When an O atom (bonded to 3 In at 1.99 to 2.17 Å) in indium gallium oxide (amorphous, 3 In per 1 Ga) (quenched structure 4, no defects) is calculated with LAK on r2SCAN geometries (remark: such values missed their lab check; a learned potential made the glass), the ¹⁷O C_Q is 5.12 MHz.

When an O atom (bonded to 2 In, 1 Ga and 1 Zn; 3.91 Å from the defect) at an O vacancy holding one H (charge -1; as H on metal; the missing O was bonded to 2 Ga and 2 Zn; nearest metals Ga at 1.8 Å, Zn at 2.5 Å, Ga at 2.9 Å, In at 3.3 Å and Zn at 3.5 Å) in amorphous InGaZnO4 with a low mass density of 5.24 g cm⁻³ is calculated with LAK on r2SCAN geometries (remark: such values missed their lab check; a learned potential made the glass; it may ionize in a larger cell; metals trap two of the electrons, and in HSE06 such forms are almost never as stable as charge +1; includes a lasting rearrangement of the glass), the ¹⁷O C_Q is 2.93 MHz.

When an O atom (of a hydroxyl; neighbours Zn at 1.97 Å (which has 4 O), In at 2.23 Å (6 O), In at 2.30 Å (5 O); H at 0.987 Å; 0.99 Å from the defect) at interstitial H (charge -1; as a hydroxyl; nearest metals Zn at 2.5 Å, Ga at 2.8 Å, In at 2.8 Å, In at 3.0 Å and In at 3.0 Å) in amorphous In-Ga-Zn oxide (In:Ga:Zn = 2:1:1) is calculated with LAK on r2SCAN geometries (remark: such values missed their lab check; a learned potential made the glass; it may ionize in a larger cell; metals trap two of the electrons, and in HSE06 such forms are almost never as stable as charge +1), the ¹⁷O C_Q is -5.82 MHz and the asymmetry parameter of the nuclear quadrupole interaction is 0.06.

We ran LAK on r2SCAN geometries on an O atom (bonded to 4 In at 2.13 to 2.25 Å) in indium gallium oxide (amorphous, 2 In per 1 Ga) (quenched structure 2, no defects) (remark: such values missed their lab check; a learned potential made the glass) and found that its ¹⁷O C_Q is -2.24 MHz.